Calculated properties

At the r2SCAN+rVV10 level, LiAuI4 (P21/c) shows an in-plane electron effective mass of 0.97 m_e, an electron effective mass for density of states calculations of 1.2 m_e, a conduction-band effective DOS at 300 K of 3.3e+19 cm^-3, an energy separation between the two lowest conduction bands of 0.58 eV, an effective mass of a hole (m*_h) of 1.9 m_e and an in-plane hole effective mass m*_h,∥ of 2.4 m_e.
According to r2SCAN+rVV10, Hg₂IrBr₈ (No. 12) has an in-plane electron effective mass of 17 m_e, an electron effective mass for density of states calculations of 8.6 m_e, a conduction-band effective DOS at 300 K of 6.3e+20 cm^-3, an E(next same-spin CB) − E(lowest CB) of 1.91 eV, an effective mass of a hole (m*_h) of 3.1 m_e and an in-plane hole effective mass m*_h,∥ of 3.1 m_e.